{"formula": "tetragonal Au4Sc", "sg": "I4/m", "xc": "PBEsol", "density of electronic states g(E) within roughly 0.4 eV on either side of the Fermi level [states/eV per atom]": 0.263, "Γ-point frequency of the computational cell's topmost phonon branch [1/cm]": 231.2}
{"formula": "tetragonal BiLuO8V2", "sg": "I-4m2", "xc": "LDA", "hole effective mass m_h* harmonically averaged over directions [m₀]": 1.243, "polycrystalline shear modulus in the Voigt-Reuss-Hill approximation [GPa]": 47.86, "Hill-averaged Young's modulus [GPa]": 129.5, "Γ-point frequency of the computational cell's topmost phonon branch [1/cm]": 883.7, "Poisson's ratio (Voigt–Reuss–Hill average)": 0.352, "aggregate compressional wave velocity V_P [km/s]": 5.657}
{"formula": "rhombohedral CGaV2", "sg": "R3m", "xc": "LAK", "density of electronic states g(E) within roughly 0.2 eV on either side of the Fermi level [states/eV per atom]": 0.544, "mean Fermi speed [10⁵ m/s]": 3.215}
{"formula": "orthorhombic BeBiCa2Sb", "sg": "Cmc21", "xc": "PET-OMAD-S+D3(BJ) (machine-learned potential)", "softest optical mode frequency at q = 0 (negative if unstable) [1/cm]": 53.64, "average κ_L at room temperature [W/(m K)]": 2.357, "average κ_L at room temperature (isotopically pure) [W/(m K)]": 2.374}
{"formula": "B2 CuY", "xc": "LDA", "volume [Å^3/atom]": 19.3}
{"formula": "bulk Janus 3R-MoSSe", "case": "at 4 GPa", "xc": "rev-vdW-DF2", "softest optical mode frequency at q = 0 (negative if unstable) [1/cm]": 210.8}
{"formula": "tetragonal CaNiPdSi2", "sg": "I-4m2", "xc": "r2SCAN", "E_f [eV atom⁻¹]": -0.71}
{"formula": "rhombohedral Al2AsIn3Sb4", "sg": "R3m", "case": "under biaxial strain of +2% in the (10-10) plane", "xc": "PBEsol", "strain component in the direction normal to (10-10) [%]": -1.530}
{"formula": "rhombohedral ZrTe2 (zirconium ditelluride)", "sg": "R-3m", "case": "under biaxial strain of +1% in the (0001) plane", "xc": "r2SCAN+rVV10", "density of electronic states g(E) within roughly 0.2 eV on either side of the Fermi level [states/eV per atom]": 0.185, "mean Fermi speed [10⁵ m/s]": 3.912, "strain energy E_s [meV/atom]": 1.727, "direction-averaged in-plane stress σ_ip (positive for tension) [GPa]": 0.863}
{"formula": "monoclinic BCCa4Co4Si2", "sg": "C2/m", "xc": "N12", "density of electronic states g(E) within roughly 0.4 eV on either side of the Fermi level [states/eV per atom]": 0.493, "excess enthalpy over a mechanical mixture of Immm Ca2Co2CSi and Immm Ca2Co2BSi [meV/atom]": 0.311}
{"formula": "NaScCdCl6", "sg": "P3", "xc": "r2SCAN", "E_f [eV atom⁻¹]": -1.86}
{"formula": "rhombohedral K7O6Ta", "sg": "R3", "xc": "MACE-MPA-0+D3(BJ) (machine-learned potential)", "remark": "doubtful: the cell is unstable against strain in DFT", "C11 [GPa]": -10.14, "C12 [GPa]": 92.87, "C13 [GPa]": 29.94, "C33 [GPa]": 64.22, "C44 [GPa]": 12.42}
{"formula": "zinc-blende BeS", "sg": "F-43m", "case": "+1.5% biaxial strain in the (110) plane", "xc": "r2SCAN", "theoretical E_g^dir [eV]": 6.015}
{"formula": "cubic InPdPtSc", "sg": "F-43m", "xc": "r2SCAN+rVV10", "E_f [eV atom⁻¹]": -0.99}
{"formula": "triclinic AlClS", "sg": "P-1", "xc": "r2SCAN+D3(BJ)", "volume [Å^3/atom]": 23.7}
{"formula": "orthorhombic K2PdSe2", "sg": "Cmc21", "xc": "PBEsol", "Debye temperature from elastic wave velocities [K]": 184.1}
{"formula": "tetragonal LaO8V2Y", "sg": "I-4m2", "xc": "PBEsol", "ε_∞ (isotropic average)": 4.294, "orientationally averaged refractive index in the long-wavelength limit": 2.072, "Δn (n_e − n_o)": 0.217}
{"formula": "cubic Br6Cs2InNa", "sg": "Fm-3m", "xc": "r2SCAN", "Γ-point frequency of the computational cell's topmost phonon branch [1/cm]": 179.0}
{"formula": "monoclinic H4La4S2SeTe", "sg": "C2/m", "case": "under biaxial strain of +2.4% in the (001) plane", "xc": "r2SCAN", "softest optical mode frequency at q = 0 (negative if unstable) [1/cm]": 78.19, "ε_∞ (isotropic average)": 7.207, "orientationally averaged refractive index in the long-wavelength limit": 2.685}
{"formula": "orthorhombic Ru2Y2Zn", "sg": "Immm", "case": "under +2.4% shear between [010] and [100]", "xc": "PET-MAD-S 1.6 (machine-learned potential)", "remark": "without LO-TO splitting", "highest phonon wavenumber at q = 0 (without LO–TO splitting) [1/cm]": 210}
{"formula": "tetragonal CCuRh2Y", "sg": "P4/mmm", "xc": "r2SCAN", "E_f [eV atom⁻¹]": -0.27}
{"formula": "rhombohedral Cd4S4SeZn", "sg": "R3m", "xc": "LMBJ", "hole effective mass m_h* harmonically averaged over directions [m₀]": 0.552}
{"formula": "rhombohedral CdHg4SeTe4", "sg": "R3m", "case": "under biaxial strain of +4.5% in the (11-20) plane, other dimensions fixed", "xc": "PBEsol", "softest optical mode frequency at q = 0 (negative if unstable) [1/cm]": 17.44}
{"formula": "AlBAs2", "sg": "P-4m2", "case": "+1.6% uniaxial strain along [001]", "xc": "PBEsol on HSE06 bands + SOC", "remark": "doubtful", "longitudinal hole mobility μ_h (along the stress, T = 300 K) [cm² V⁻¹ s⁻¹]": 838.1}